DFT (r2SCAN) run on triclinic Sn₂Te₃ [P1] finished: volume = 35 Å³ per atom
MACE-MPA-0 (machine-learned potential) run on monoclinic NbTaScYO₈ [P2], uniaxial strain ε = +1% along [100] finished: volume = 13 Å³ per atom
PET-MAD-S 1.6 (machine-learned potential) run on TiSnPt10P2 [I4/mmm] finished: volume = 16 Å³ per atom
hybrid DFT (HSE06) run on orthorhombic InAl₄P₂Sb₃ [Imm2], uniaxial strain ε = +1.5% along [001] finished: volume = 27 Å³ per atom
DFT (r2SCAN) run on rhombohedral CrCsTe₂ [R3m], +0.5% (0001) biaxial strain finished: volume = 33 Å³ per atom
r2SCAN+rVV10 run on rhombohedral Al₃B₄N₄P₃ [R3m] finished: volume = 11 Å³ per atom
DFT-PBEsol run on monoclinic SnTi₂ZrS₈ [C2/m] finished: volume = 21 Å³ per atom
SevenNet-l3i5 (machine-learned potential) run on CsCl-type CoSi [Pm-3m] finished: volume = 11 Å³ per atom
EAM (force field) run on orthorhombic Pd₂Co [Pnma] finished: volume = 14 Å³ per atom
DFT-PBEsol run on triclinic SnCu₂SiH₁₂ [P1̄] finished: volume = 9 Å³ per atom
DFT-PBEsol run on rhombohedral AlFe₃Mg₂ [R3̄m] finished: volume = 14 Å³ per atom
DFT (LDA) run on trigonal GeAs₄S₇ [P3̄m1] finished: volume = 19 Å³ per atom